{"formula": "Sb₂SeCl", "sg": "R-3m, rhombohedral", "case": "temperature: 300", "xc": "a constant relaxation time in r²SCAN with spin-orbit coupling", "Seebeck coefficient α (no doping, 300 K) [μV/K]": -61}
{"formula": "CaAuBi", "sg": "P63mc", "xc": "a constant relaxation time in r²SCAN with spin-orbit coupling", "Seebeck coefficient α (no doping, 300 K) [μV/K]": -8, "thermopower at 300 K for electron doping of 10²⁰ cm⁻³ within the constant scattering time approximation [μV/K]": -33, "p-type Seebeck coefficient S (CRTA, p = 10²⁰ cm⁻³, T = 300 K) [μV/K]": 10}
{"formula": "La₄AsP₃", "sg": "Pm-3m, cubic", "case": "temperature: 300", "xc": "a constant relaxation time in PBEsol with spin-orbit coupling", "Seebeck coefficient α (no doping, 300 K) [μV/K]": -28}
{"formula": "Ru₂TaTb", "sg": "Fm-3m, cubic", "case": "temperature: 300", "xc": "a constant relaxation time in r²SCAN with spin-orbit coupling", "Seebeck coefficient α (no doping, 300 K) [μV/K]": -4}